First-principles data

Task: estimate the MACE-MPA-0 (machine-learned potential) result for monoclinic K2AcYSe4 (P2/m).
Answer: E_form -1.79 eV per atom

Task: estimate the DFT (PBEsol) result for Y2PtPdP2 (P-6m2).
Answer: E_form -1.37 eV per atom

Task: estimate the DFT-LDA result for monoclinic Cd5Se4Te (C2/m).
Answer: E_form -0.40 eV per atom

Task: estimate the DFT-LDA result for rhombohedral AgZn2Ga (R3m).
Answer: E_form 0.00 eV per atom

Task: estimate the optPBE-vdW result for monoclinic Zn6S5Te (Cm) (remark: doubtful: it includes the strain energy of another functional's geometry).
Answer: E_form -0.81 eV per atom

Task: estimate the DFT (PBEsol) result for CuZn2GaTe4 (I-42m).
Answer: E_form -0.31 eV per atom

Task: estimate the PET-OMat-S (machine-learned potential) result for LaRh2ZnIn2 (Cccm).
Answer: E_form -0.47 eV per atom

Q: What does hybrid DFT (HSE06) give for Cu4SnGeS6 (Cm)?
A: The E_form is -0.43 eV per atom.

Q: What does DFT (r2SCAN) give for rhombohedral LiRuF6 (R-3)?
A: The E_form is -2.34 eV per atom.

Task: estimate the DFT (r2SCAN) result for monoclinic Cd4SnSiO8 (P2/m).
Answer: E_form -1.69 eV per atom

Q: What does DFT (PBEsol) give for tetragonal CuAuCdSnTe4 (I-4)?
A: The E_form is -0.14 eV per atom.

Task: estimate the HSE06+D3(BJ) result for tetragonal V3Te2 (I4/mmm).
Answer: E_form -0.30 eV per atom

Task: estimate the SCAN result for trigonal AlPbO3 (P-31m) (remark: doubtful: it includes the strain energy of another functional's geometry).
Answer: E_form -2.09 eV per atom

Q: What does DFT (PBEsol) give for orthorhombic Sc3Ti2GaCo6 (Immm)?
A: The E_form is -0.40 eV per atom.

Q: What does DFT (r2SCAN) give for trigonal Cs2KBr3 (P-3m1)?
A: The E_form is -2.09 eV per atom.

Q: What does DFT (r2SCAN) give for MgZn3S3Te (Pmn21)?
A: The E_form is -1.01 eV per atom.

Task: estimate the hybrid DFT (HSE06) result for tetragonal LaPtGeN (P4/nmm).
Answer: E_form -1.03 eV per atom

Q: What does DFT (PBEsol) give for tetragonal Cs2KZrOCl5 (I4mm)?
A: The E_form is -2.17 eV per atom.

Q: What does BEEF-vdW give for rhombohedral ScInSb2Te6 (R3m)?
A: The E_form is -0.40 eV per atom.

Task: estimate the hybrid DFT (HSE06) result for monoclinic MgPt2Si2 (C2/m).
Answer: E_form -0.80 eV per atom

Task: estimate the DFT (PBEsol) result for hexagonal Ir2Te (P6_3/mmc).
Answer: E_form 0.35 eV per atom

Task: estimate the optB88-vdW result for trigonal NaK2I3 (P-3m1).
Answer: E_form -1.75 eV per atom

Task: estimate the hybrid DFT (HSE06) result for rhombohedral Ca2CN2O (R-3m).
Answer: E_form -1.61 eV per atom

Task: estimate the hybrid DFT (HSE06) result for tetragonal CuAgHgSnS4 (I-4).
Answer: E_form -0.37 eV per atom

Task: estimate the DFT (PBEsol) result for Sb2Te5 (Fdd2).
Answer: E_form 0.06 eV per atom

Task: estimate the rev-vdW-DF2 result for orthorhombic ZrV5Ga2N2 (Amm2) (remark: doubtful: it includes the strain energy of another functional's geometry).
Answer: E_form -0.77 eV per atom

Q: What does PET-OMat-S (machine-learned potential) give for VRuPt2 (P4/mmm)?
A: The E_form is -0.38 eV per atom.

Task: estimate the DFT-LDA result for monoclinic HfPt2Se5Te (Cm) (remark: doubtful: it includes the strain energy of another functional's geometry).
Answer: E_form -0.58 eV per atom

Q: What does PBEsol+D4 give for Cs2Li4PSb (Pmm2)?
A: The E_form is -0.54 eV per atom.

Q: What does DFT (r2SCAN) give for tetragonal Li3Ag3In2Al4Se12 (I-4)?
A: The E_form is -0.94 eV per atom.

Q: What does SOGGA11 give for PdAuZn (I4mm)?
A: The E_form is -0.33 eV per atom.

Q: What does DFT (PBEsol) give for rhombohedral SrWO4 (R-3m)?
A: The E_form is -2.43 eV per atom.
As measured, SrWO4 (I41/a) has a formation enthalpy of -1621.3 kJ/mol (298 K).